Simulation summary

We ran HSEsol on Ca5Zn4Ge(110) (P4/mmm) (7.6 Å film) and found that its near-Fermi-level density of states (DOS, window half-width ≈ 0.2 eV) is 0.570 states/eV per atom. When the (001) surface of TaV2Si6 (C222) (12.8 Å film) is calculated with r2SCAN+SOC, the near-Fermi-level density of states (DOS, window half-width ≈ 0.2 eV) is 0.522 states/eV per atom. We ran DFT-PBEsol on LaYAgAl (F-43m) and found that its near-Fermi-level density of states (DOS, window half-width ≈ 0.2 eV) is 1.090 states/eV per atom, its ⟨v_F⟩ is 2.001 10⁵ m/s, its shear modulus (VRH average) is 20.98 GPa, its E_VRH is 56.52 GPa, its elastic stiffness constant C11 is 76.42 GPa and its elastic stiffness constant C12 is 53.98 GPa. When Au3CuIn(001) (P2_1/c) (8.3 Å film) is calculated with hybrid DFT (HSE06), the near-Fermi-level density of states (DOS, window half-width ≈ 0.2 eV) is 0.305 states/eV per atom. When GdCo2B2(100) (I4/mmm) (8.8 Å film) is calculated with mBEEF (remark: doubtful), the near-Fermi-level density of states (DOS, window half-width ≈ 0.2 eV) is 0.420 states/eV per atom, the spin polarization around the Fermi energy is -1.92 % and the highest spin moment of any atom is 6.983 μ_B. We ran DFT (r2SCAN) on the (100) surface of TaRu2Ge (I4/mmm) (4.1 Å film) and found that its near-Fermi-level density of states (DOS, window half-width ≈ 0.2 eV) is 0.805 states/eV per atom. When Sc5In2Al(100) (I4/mmm) (11.1 Å film) is calculated with r2SCAN+D3(BJ)-ATM, the near-Fermi-level density of states (DOS, window half-width ≈ 0.2 eV) is 1.258 states/eV per atom. When Nb5Mo(110) (P4/mmm) (9.2 Å film) is calculated with hybrid DFT (HSE06), the near-Fermi-level density of states (DOS, window half-width ≈ 0.2 eV) is 0.795 states/eV per atom. We ran DFT (LDA) on La2AlSi(110) (P2_1/m) (10.0 Å film) and found that its near-Fermi-level density of states (DOS, window half-width ≈ 0.2 eV) is 0.791 states/eV per atom. We ran DFT (r2SCAN) on BaAgSi(001) (P2_13) (6.8 Å film) (remark: doubtful) and found that its near-Fermi-level density of states (DOS, window half-width ≈ 0.2 eV) is 0.469 states/eV per atom. When the (100) surface of Ti2Al5 (C2/m) (5.7 Å film) is calculated with r2SCAN-L, the near-Fermi-level density of states (DOS, window half-width ≈ 0.2 eV) is 1.129 states/eV per atom. When Hf2AgCu(110) (P4mm) (11.7 Å film) is calculated with GAM, the near-Fermi-level density of states (DOS, window half-width ≈ 0.2 eV) is 0.627 states/eV per atom.